Calculated properties

r²SCAN predicts that the Mg-Mg pair (Mg_Si–Mg_Si) in β-Si3N4 (charge -2, atom: N with 2 Si at 1.62 to 1.65 Å and 1 Mg at 1.93 Å, 1.9 Å from the defect) has a Bader charge of N (ground state) of -2.28 e and a change in the Bader charge of N (from the perfect crystal) of 0.03 e.